When CoAlNi2 (R3m) is calculated with EAM (force field) (remark: doubtful: it relaxed to a cell whose proportions differ from the given one's by over 8%), the lowest optical phonon at the zone centre (negative if imaginary) is 85.52 cm⁻¹.
We ran DFT-PBEsol on tetragonal Sn₂HfTiO₆ (No. 107) and found that its energy of formation is -2.48 eV/atom.
We ran MS2 on a nanosheet of Mo₄Se₇S (isotropic in-plane strain of +1%) and found that its hole mass (harmonic mean over directions) is 0.594 m_e.
We ran EAM (force field) on cubic W₃Ni (No. 221) (remark: without LO-TO splitting) and found that its top optical phonon is 183 cm-1.
When hexagonal HfZrN₂ (No. 187) (ε_biax = +2.4% in the (0001) plane, all other strains zero) is calculated with DFT-PBE, the density of states within about 0.2 eV of the Fermi level is 0.262 states/eV per atom, the energy relative to the unstrained cell is 25.67 meV/atom and the mean in-plane stress, positive in tension is 13.95 GPa.
In the lab, unstrained FeSe (NiAs type, P63/mmc) shows a = 3.61, c = 5.87 Å (composition may deviate from nominal). In the lab, unstrained FeSe (hexagonal, P63/mmc) shows a density of 6.7 g/cm³ (298 K). When hexagonal FeSe (P63/mmc) (-1.5% biaxial strain in the (0001) plane) is calculated with DFT-PBE, the lattice constant a is 3.770 Å, the lattice constant c is 5.071 Å, the density is 7.175 g/cm³, the mean distance to the nearest neighbour is 2.519 Å, the shortest distance from Fe to its first shell of neighbours is 2.519 Å and the longest distance from Fe to its first shell of neighbours is 2.535 Å.
When hexagonal Zn₂PF (No. 187) is calculated with PBE+D3(BJ), the energy of formation is -0.83 eV/atom.
When monoclinic Sc₂In₂Al₃N₇ (No. 8) (biaxial ε_∥ = -1.5%, (001) plane) is calculated with DFT-PBEsol (remark: doubtful: the cells may differ in a second way, such as a distortion that only some of them made, so their differences needn't come from the stated change), the computed smallest direct gap is 2.212 eV.
When trigonal InAlCO (No. 156) (ε_biax = +2.4% in the (0001) plane, all other strains zero) is calculated with LAK (remark: doubtful: the average over energy may be far from the value at the Fermi level itself, and can even change the other way), the density of states within about 0.2 eV of the Fermi level is 0.086 states/eV per atom.
When trigonal ZrSiCSn (No. 156) is calculated with DFT-PBEsol, the volume is 18.0 Å³/atom.
We ran PBE+D3(BJ) on rhombohedral Ga₄TeSe₂S (No. 160) (biaxial ε_∥ = +1.2%, (0001) plane) and found that its mean electron mass is 0.10 m_e.
We ran BLYP on YIr (Pm-3m) (on the lattice of LuIr) (remark: doubtful: differences from other cells or methods may come from unequal k-meshes, smearings or other settings) and found that its elastic constant C11 is 97.31 GPa and its elastic constant C12 is 201.2 GPa.